Task: estimate the r2SCAN with HSE06 band edges result for ruthenium in an interstitial position (Ru_i) in aluminum arsenide (remark: a lower state may be missing).
Answer: zero-phonon line for electron capture in charge state +1 1.05 eV, reorganisation energy λ for electron capture by a centre of charge +1 0.22 eV, mean energy of the phonons coupled to electron capture by a center of charge +1 32 meV, lower bound on the Huang–Rhys factor S for electron capture in charge state +1 7.0, classical barrier for nonradiative electron capture in the +1 charge state 0.76 eV and photoluminescence linewidth at room temperature for recombination of a conduction-band electron with the defect in charge state +1 0.27 eV

Task: estimate the DD-RSH-CAM result for boron-site barium (Ba_B) in hexagonal boron nitride (remark: this method missed its lab check on levels).
Answer: zero-phonon line for electron capture in charge state 0 3.97 eV, reorganisation energy λ for electron capture by a centre of charge 0 0.83 eV, mean energy of the phonons coupled to electron capture by a center of charge 0 122 meV, classical barrier for nonradiative electron capture in the 0 charge state 2.96 eV, emission peak energy for radiative electron capture in charge state 0 3.14 eV and photoluminescence linewidth at room temperature for recombination of a conduction-band electron with the defect in charge state 0 0.76 eV

Q: What does r2SCAN with HSE06 band edges give for manganese in an interstitial position (Mn_i) in cubic diamond (carbon) (remark: a lower state may be missing)?
A: The zero-phonon line for electron capture in charge state +1 is 3.38 eV, the reorganisation energy λ for electron capture by a centre of charge +1 is 0.40 eV, the mean energy of the phonons coupled to electron capture by a center of charge +1 is 52 meV, the lower bound on the Huang–Rhys factor S for electron capture in charge state +1 is 7.7, the classical barrier for nonradiative electron capture in the +1 charge state is 5.60 eV and the photoluminescence linewidth at room temperature for recombination of a conduction-band electron with the defect in charge state +1 is 0.39 eV.

Q: What does DD-RSH-CAM give for interstitial Ag in 4H-SiC [P63mc] (remark: a lower state may be missing; this method missed its lab check on levels)?
A: The zero-phonon line for electron capture in charge state +2 is 2.81 eV, the reorganisation energy λ for electron capture by a centre of charge +2 is 0.55 eV, the mean energy of the phonons coupled to electron capture by a center of charge +2 is 59 meV, the lower bound on the Huang–Rhys factor S for electron capture in charge state +2 is 9.2, the classical barrier for nonradiative electron capture in the +2 charge state is 2.34 eV and the emission peak energy for radiative electron capture in charge state +2 is 2.26 eV.

Task: estimate the r2SCAN with HSE06 band edges + a polaron self-interaction correction result for La on Ga's site in ZnInGaO4 [R3m].
Answer: zero-phonon line for electron capture in charge state +1 2.59 eV, reorganisation energy λ for electron capture by a centre of charge +1 1.31 eV, mean energy of the phonons coupled to electron capture by a center of charge +1 36 meV, lower bound on the Huang–Rhys factor S for electron capture in charge state +1 36.2, classical barrier for nonradiative electron capture in the +1 charge state 0.31 eV and photoluminescence linewidth at room temperature for recombination of a conduction-band electron with the defect in charge state +1 0.66 eV

Q: What does DFT-HSE06 give for gallium-site calcium (Ca_Ga) in gallium nitride (remark: a charge may not be stable; a lower state may be missing; not checked against measurements)?
A: The zero-phonon line for electron capture in charge state 0 is 2.80 eV, the reorganisation energy λ for electron capture by a centre of charge 0 is 0.55 eV, the mean energy of the phonons coupled to electron capture by a center of charge 0 is 57 meV, the lower bound on the Huang–Rhys factor S for electron capture in charge state 0 is 9.6, the classical barrier for nonradiative electron capture in the 0 charge state is 2.32 eV and the emission peak energy for radiative electron capture in charge state 0 is 2.25 eV.

Task: estimate the r2SCAN with HSE06 band edges result for titanium-site manganese (Mn_Ti) in anatase titanium dioxide (remark: this method missed its lab check on levels).
Answer: zero-phonon line energy E_ZPL for capture of a hole by the defect with charge -1 2.74 eV, relaxation energy for hole capture in charge state -1 0.81 eV, average phonon energy ⟨ħω⟩ for hole trapping at a defect of charge -1 85 meV, Huang–Rhys factor (lower bound) for hole capture in the -1 charge state 9.6, ΔEb (classical, nonradiative hole capture, q = -1) 1.14 eV and emission linewidth at room temperature for hole capture by the -1 charge state 0.64 eV

Task: estimate the DD-RSH-CAM result for fluorine-site chlorine (Cl_F) in rutile magnesium fluoride (remark: a charge may not be stable).
Answer: zero-phonon line for electron capture in charge state +1 9.63 eV, reorganisation energy λ for electron capture by a centre of charge +1 1.61 eV, mean energy of the phonons coupled to electron capture by a center of charge +1 59 meV, lower bound on the Huang–Rhys factor S for electron capture in charge state +1 27.4, classical barrier for nonradiative electron capture in the +1 charge state 10.02 eV and emission peak energy for radiative electron capture in charge state +1 8.02 eV

Q: What does r2SCAN with HSE06 band edges give for oxygen-site phosphorus (P_O) in HZO [Cmmm, #65] (Wyckoff 4g, CN = 1 (Hf) + 2 (Zr), ⟨d⟩ = 2.10 Å) (remark: this method missed its lab check on levels)?
A: The zero-phonon line energy E_ZPL for capture of a hole by the defect with charge -1 is 2.76 eV, the relaxation energy for hole capture in charge state -1 is 1.02 eV, the average phonon energy ⟨ħω⟩ for hole trapping at a defect of charge -1 is 51 meV, the Huang–Rhys factor (lower bound) for hole capture in the -1 charge state is 19.9, the ΔEb (classical, nonradiative hole capture, q = -1) is 0.74 eV and the emission linewidth at room temperature for hole capture by the -1 charge state is 0.62 eV.

Task: estimate the r2SCAN with HSE06 band edges result for Ni on Sn's site in rutile SnO2 [P42/mnm] (remark: this method missed its lab check on levels).
Answer: zero-phonon line energy E_ZPL for capture of a hole by the defect with charge -1 2.01 eV, relaxation energy for hole capture in charge state -1 0.66 eV, average phonon energy ⟨ħω⟩ for hole trapping at a defect of charge -1 64 meV, Huang–Rhys factor (lower bound) for hole capture in the -1 charge state 10.3, ΔEb (classical, nonradiative hole capture, q = -1) 0.70 eV and emission linewidth at room temperature for hole capture by the -1 charge state 0.53 eV

Task: estimate the r2SCAN with HSE06 band edges result for ruthenium in an interstitial position (Ru_i) in cubic boron phosphide (remark: a lower state may be missing).
Answer: zero-phonon line for electron capture in charge state +1 1.18 eV, reorganisation energy λ for electron capture by a centre of charge +1 0.24 eV, mean energy of the phonons coupled to electron capture by a center of charge +1 46 meV, lower bound on the Huang–Rhys factor S for electron capture in charge state +1 5.3, classical barrier for nonradiative electron capture in the +1 charge state 0.91 eV and photoluminescence linewidth at room temperature for recombination of a conduction-band electron with the defect in charge state +1 0.29 eV

Task: estimate the DD-RSH-CAM result for ruthenium in an interstitial position (Ru_i) in Al7 N8 Sc1 [Cm, #8] (chemically ordered alloy) (remark: a lower state may be missing; this method missed its lab check on levels).
Answer: zero-phonon line energy E_ZPL for capture of a hole by the defect with charge +1 3.73 eV, relaxation energy for hole capture in charge state +1 1.60 eV, PL peak position for radiative hole capture by the +1 charge state 2.13 eV and emission linewidth at room temperature for hole capture by the +1 charge state 0.76 eV

Task: estimate the r2SCAN with HSE06 band edges result for calcium-site hafnium (Hf_Ca) in α-calcium fluoride.
Answer: zero-phonon line energy E_ZPL for capture of a hole by the defect with charge +1 6.98 eV, relaxation energy for hole capture in charge state +1 1.64 eV, average phonon energy ⟨ħω⟩ for hole trapping at a defect of charge +1 55 meV, Huang–Rhys factor (lower bound) for hole capture in the +1 charge state 29.6, ΔEb (classical, nonradiative hole capture, q = +1) 4.35 eV and emission linewidth at room temperature for hole capture by the +1 charge state 0.80 eV

Q: What does r2SCAN with HSE06 band edges give for silicon-site selenium (Se_Si) in C40 molybdenum disilicide (remark: an unsure finite-size correction; a charge may not be stable; this method missed its lab check on levels)?
A: The zero-phonon line for electron capture in charge state +2 is 0.28 eV, the reorganisation energy λ for electron capture by a centre of charge +2 is 0.07 eV and the photoluminescence linewidth at room temperature for recombination of a conduction-band electron with the defect in charge state +2 is 0.14 eV.

Q: What does r2SCAN with HSE06 band edges give for In on Sc's site in cubic Sc2O3 [Ia-3] (on the 8a site with 6 O neighbours at a mean 2.12 Å)?
A: The zero-phonon line energy E_ZPL for capture of a hole by the defect with charge -2 is 4.79 eV, the relaxation energy for hole capture in charge state -2 is 1.33 eV, the average phonon energy ⟨ħω⟩ for hole trapping at a defect of charge -2 is 50 meV, the Huang–Rhys factor (lower bound) for hole capture in the -2 charge state is 26.6, the ΔEb (classical, nonradiative hole capture, q = -2) is 2.23 eV and the emission linewidth at room temperature for hole capture by the -2 charge state is 0.70 eV.

Task: estimate the DD-RSH-CAM result for a gadolinium-on-germanium substitution in zinc-blende GeSi (remark: not converged with the cell's size; a charge may not be stable; this method missed its lab check on levels).
Answer: zero-phonon line for electron capture in charge state 0 0.72 eV, reorganisation energy λ for electron capture by a centre of charge 0 0.25 eV, mean energy of the phonons coupled to electron capture by a center of charge 0 22 meV, lower bound on the Huang–Rhys factor S for electron capture in charge state 0 11.1, classical barrier for nonradiative electron capture in the 0 charge state 0.22 eV and emission peak energy for radiative electron capture in charge state 0 0.47 eV

Q: What does DFT-HSE06 give for phosphorus in an interstitial position (P_i) in germanium (remark: an unsure finite-size correction; a lower state may be missing; a charge may not be stable; this method missed its lab check on levels)?
A: The zero-phonon line energy E_ZPL for capture of a hole by the defect with charge 0 is 0.43 eV, the relaxation energy for hole capture in charge state 0 is 0.47 eV, the average phonon energy ⟨ħω⟩ for hole trapping at a defect of charge 0 is 15 meV, the Huang–Rhys factor (lower bound) for hole capture in the 0 charge state is 31.5 and the ΔEb (classical, nonradiative hole capture, q = 0) is 0.00 eV.

Q: What does DFT-HSE06 give for aluminum-site antimony (Sb_Al) in Al7 In1 N8 [Cm, #8] (ordered compound, not a random alloy, Wyckoff site 2a, 4 × N at d_avg = 1.91 Å) (remark: a charge may not be stable)?
A: The zero-phonon line energy E_ZPL for capture of a hole by the defect with charge +1 is 2.76 eV, the relaxation energy for hole capture in charge state +1 is 1.08 eV, the average phonon energy ⟨ħω⟩ for hole trapping at a defect of charge +1 is 71 meV, the Huang–Rhys factor (lower bound) for hole capture in the +1 charge state is 15.2, the ΔEb (classical, nonradiative hole capture, q = +1) is 0.65 eV and the PL peak position for radiative hole capture by the +1 charge state is 1.67 eV.

Task: estimate the DFT-HSE06 result for B on N's site in α-Si3N4 [P31c] (on the 2a site with 3 Si neighbours at a mean 1.73 Å).
Answer: zero-phonon line energy E_ZPL for capture of a hole by the defect with charge -1 4.02 eV, relaxation energy for hole capture in charge state -1 1.37 eV, average phonon energy ⟨ħω⟩ for hole trapping at a defect of charge -1 66 meV, Huang–Rhys factor (lower bound) for hole capture in the -1 charge state 20.7, ΔEb (classical, nonradiative hole capture, q = -1) 1.28 eV and PL peak position for radiative hole capture by the -1 charge state 2.65 eV

Q: What does DD-RSH-CAM give for zinc-site carbon (C_Zn) in zinc selenide?
A: The zero-phonon line energy E_ZPL for capture of a hole by the defect with charge 0 is 1.76 eV, the relaxation energy for hole capture in charge state 0 is 0.75 eV, the average phonon energy ⟨ħω⟩ for hole trapping at a defect of charge 0 is 20 meV, the Huang–Rhys factor (lower bound) for hole capture in the 0 charge state is 37.2, the ΔEb (classical, nonradiative hole capture, q = 0) is 0.34 eV and the PL peak position for radiative hole capture by the 0 charge state is 1.01 eV.

Task: estimate the r2SCAN with HSE06 band edges result for Bi on Al's site in CuAu-ordered GaAlAs2 [P-4m2] (an ordered alloy).
Answer: zero-phonon line energy E_ZPL for capture of a hole by the defect with charge 0 0.94 eV, relaxation energy for hole capture in charge state 0 0.12 eV, average phonon energy ⟨ħω⟩ for hole trapping at a defect of charge 0 28 meV, Huang–Rhys factor (lower bound) for hole capture in the 0 charge state 4.2, ΔEb (classical, nonradiative hole capture, q = 0) 1.39 eV and emission linewidth at room temperature for hole capture by the 0 charge state 0.19 eV

Task: estimate the DD-RSH-CAM result for Ru on Mo's site in 2H-MoS2 [P63/mmc].
Answer: zero-phonon line for electron capture in charge state +1 1.12 eV, reorganisation energy λ for electron capture by a centre of charge +1 0.19 eV, mean energy of the phonons coupled to electron capture by a center of charge +1 23 meV, lower bound on the Huang–Rhys factor S for electron capture in charge state +1 8.3, classical barrier for nonradiative electron capture in the +1 charge state 1.12 eV and emission peak energy for radiative electron capture in charge state +1 0.93 eV

Q: What does r2SCAN with HSE06 band edges give for gallium-site chromium (Cr_Ga) in gallium arsenide (remark: this method missed its lab check on levels)?
A: The zero-phonon line energy E_ZPL for capture of a hole by the defect with charge -1 is 0.81 eV, the relaxation energy for hole capture in charge state -1 is 0.12 eV, the average phonon energy ⟨ħω⟩ for hole trapping at a defect of charge -1 is 22 meV, the Huang–Rhys factor (lower bound) for hole capture in the -1 charge state is 5.5, the ΔEb (classical, nonradiative hole capture, q = -1) is 0.97 eV and the emission linewidth at room temperature for hole capture by the -1 charge state is 0.19 eV.

Task: estimate the r2SCAN with HSE06 band edges result for nitrogen-site hydrogen (H_N) in Al3 N4 Y1 [Cm, #8] (ordered alloy, substitution at a 2a site surrounded by 2 aluminum and 2 yttrium atoms, on average 1.99 Å away).
Answer: zero-phonon line energy E_ZPL for capture of a hole by the defect with charge +1 2.00 eV, relaxation energy for hole capture in charge state +1 0.93 eV, average phonon energy ⟨ħω⟩ for hole trapping at a defect of charge +1 67 meV, Huang–Rhys factor (lower bound) for hole capture in the +1 charge state 13.8, ΔEb (classical, nonradiative hole capture, q = +1) 0.31 eV and emission linewidth at room temperature for hole capture by the +1 charge state 0.64 eV

Q: What does DD-RSH-CAM give for selenium-site carbon (C_Se) in cristobalite-like germanium diselenide [I-42d, #122]?
A: The zero-phonon line energy E_ZPL for capture of a hole by the defect with charge -2 is 1.88 eV, the relaxation energy for hole capture in charge state -2 is 0.43 eV, the average phonon energy ⟨ħω⟩ for hole trapping at a defect of charge -2 is 29 meV, the Huang–Rhys factor (lower bound) for hole capture in the -2 charge state is 15.1, the ΔEb (classical, nonradiative hole capture, q = -2) is 1.21 eV and the PL peak position for radiative hole capture by the -2 charge state is 1.45 eV.

Task: estimate the DFT-HSE06 result for Si on Al's site in AlSb [F-43m] (remark: a charge may not be stable; this method missed its lab check on levels).
Answer: zero-phonon line energy E_ZPL for capture of a hole by the defect with charge 0 1.42 eV, relaxation energy for hole capture in charge state 0 0.15 eV, average phonon energy ⟨ħω⟩ for hole trapping at a defect of charge 0 30 meV, Huang–Rhys factor (lower bound) for hole capture in the 0 charge state 5.0, ΔEb (classical, nonradiative hole capture, q = 0) 2.73 eV and PL peak position for radiative hole capture by the 0 charge state 1.28 eV

Task: estimate the r2SCAN with HSE06 band edges result for Ce on Zr's site in ZrO2 [P42/nmc] (remark: not checked against measurements).
Answer: zero-phonon line energy E_ZPL for capture of a hole by the defect with charge -1 3.99 eV, relaxation energy for hole capture in charge state -1 0.92 eV, average phonon energy ⟨ħω⟩ for hole trapping at a defect of charge -1 71 meV, Huang–Rhys factor (lower bound) for hole capture in the -1 charge state 13.0, ΔEb (classical, nonradiative hole capture, q = -1) 2.54 eV and emission linewidth at room temperature for hole capture by the -1 charge state 0.64 eV

Task: estimate the DFT-HSE06 result for Ru on Al's site in In3AlAs4 [P-43m] (an ordered alloy).
Answer: zero-phonon line energy E_ZPL for capture of a hole by the defect with charge 0 0.74 eV, relaxation energy for hole capture in charge state 0 0.19 eV, average phonon energy ⟨ħω⟩ for hole trapping at a defect of charge 0 21 meV, Huang–Rhys factor (lower bound) for hole capture in the 0 charge state 9.1, ΔEb (classical, nonradiative hole capture, q = 0) 0.40 eV and PL peak position for radiative hole capture by the 0 charge state 0.55 eV

Task: estimate the DD-RSH-CAM result for nickel on a lattice site (Ni_Si) in silicon (remark: this method missed its lab check on levels).
Answer: zero-phonon line for electron capture in charge state 0 0.66 eV, reorganisation energy λ for electron capture by a centre of charge 0 0.15 eV, mean energy of the phonons coupled to electron capture by a center of charge 0 39 meV, lower bound on the Huang–Rhys factor S for electron capture in charge state 0 3.7, classical barrier for nonradiative electron capture in the 0 charge state 0.45 eV and emission peak energy for radiative electron capture in charge state 0 0.51 eV

Task: estimate the DFT-HSE06 result for ruthenium in an interstitial position (Ru_i) in cubic boron arsenide (remark: a lower state may be missing; this method missed its lab check on levels).
Answer: zero-phonon line for electron capture in charge state +1 1.40 eV, reorganisation energy λ for electron capture by a centre of charge +1 0.28 eV, mean energy of the phonons coupled to electron capture by a center of charge +1 32 meV, lower bound on the Huang–Rhys factor S for electron capture in charge state +1 8.9, classical barrier for nonradiative electron capture in the +1 charge state 1.09 eV and emission peak energy for radiative electron capture in charge state +1 1.11 eV

Task: estimate the DD-RSH-CAM result for oxygen-site arsenic (As_O) in magnesium oxide (remark: this method missed its lab check on levels).
Answer: zero-phonon line energy E_ZPL for capture of a hole by the defect with charge -1 4.60 eV, relaxation energy for hole capture in charge state -1 1.16 eV, average phonon energy ⟨ħω⟩ for hole trapping at a defect of charge -1 72 meV, Huang–Rhys factor (lower bound) for hole capture in the -1 charge state 16.2, ΔEb (classical, nonradiative hole capture, q = -1) 2.55 eV and PL peak position for radiative hole capture by the -1 charge state 3.44 eV

Task: estimate the DD-RSH-CAM result for sulfur-site bismuth (Bi_S) in 2H-tungsten disulfide [P63/mmc, #194] (remark: this method missed its lab check on levels).
Answer: zero-phonon line for electron capture in charge state 0 1.37 eV, reorganisation energy λ for electron capture by a centre of charge 0 0.10 eV, mean energy of the phonons coupled to electron capture by a center of charge 0 22 meV, lower bound on the Huang–Rhys factor S for electron capture in charge state 0 4.4, classical barrier for nonradiative electron capture in the 0 charge state 4.16 eV and emission peak energy for radiative electron capture in charge state 0 1.28 eV